Simulation summary

Crystal  Space group  Case  Theory  Remark  Result
NiGa  Pm-3m  slip by [001] on (100)  RPBE on r2SCAN geometries  not checked against measurements  unstable stacking fault energy γ<sub>usf</sub> with relaxation only normal to the slip plane 597 mJ/m²
Si  Fd-3m  slip by 1/6[11-2] on (111), in the glide set, under 2% tensile biaxial strain in the plane  LDA on r2SCAN geometries  not checked against measurements  unstable stacking fault energy γ<sub>usf</sub> with relaxation only normal to the slip plane 1682 mJ/m²; generalized stacking fault energy (GSFE) at the end of the slip path, relaxed only normal to the fault plane 62.8 mJ/m²
GaP  F-43m  slip by 1/2[110] on (001), between atomic planes 1.36 Å apart  LDA on r2SCAN geometries  not checked against measurements  unstable stacking fault energy γ<sub>usf</sub> with relaxation only normal to the slip plane 2496 mJ/m²
Ir  Fm-3m  slip by 1/2[110] on (001)  PBEsol on r2SCAN geometries  not checked against measurements  unstable stacking fault energy γ<sub>usf</sub> with relaxation only normal to the slip plane 1249 mJ/m²
CoAl  Pm-3m  slip by 1/2[1-11] on (110)  LDA on r2SCAN geometries  not checked against measurements  unstable stacking fault energy γ<sub>usf</sub> with relaxation only normal to the slip plane 1486 mJ/m²; generalized stacking fault energy (GSFE) at the end of the slip path, relaxed only normal to the fault plane 1417 mJ/m²
RhAl  Pm-3m  slip by [001] on (110), under 3% compressive strain along the plane's normal, counting the work against that constant stress  RPBE on r2SCAN geometries  not checked against measurements  unstable stacking fault energy γ<sub>usf</sub> with relaxation only normal to the slip plane 1680 mJ/m²
ZnS  P6<sub>3</sub>mc  slip by 1/3[-12-10] on (10-10), between atomic planes 2.20 Å apart  LDA on r2SCAN geometries  not checked against measurements  unstable SFE with both in-plane and out-of-plane relaxation 907 mJ/m²
AlAs  F-43m  slip by 1/2[1-10] on (111), in the shuffle set  HSE06 on r2SCAN geometries  not checked against measurements  unstable SFE with both in-plane and out-of-plane relaxation 1127 mJ/m²
ZrC  Fm-3m  slip by 1/2[1-10] on (111)  RPBE on r2SCAN geometries  not checked against measurements  unstable stacking fault energy γ<sub>usf</sub> with relaxation only normal to the slip plane 3052 mJ/m²
Ga<sub>2</sub>O<sub>3</sub>  R-3c  slip by 1/3[20-2-1] on (01-12), between atomic planes 1.43 Å apart  HSE06 on r2SCAN geometries  not checked against measurements  unstable stacking fault energy γ<sub>usf</sub> with relaxation only normal to the slip plane 3456 mJ/m²
NiSi  Pnma  slip by [010] on (001), between atomic planes 0.93 Å apart, axes b < a < c  PBEsol on r2SCAN geometries  not checked against measurements  unstable stacking fault energy γ<sub>usf</sub> with relaxation only normal to the slip plane 1967 mJ/m²
HfN  Fm-3m  slip by 1/2[1-10] on (111)  RPBE on r2SCAN geometries  not checked against measurements  unstable stacking fault energy γ<sub>usf</sub> with relaxation only normal to the slip plane 1731 mJ/m²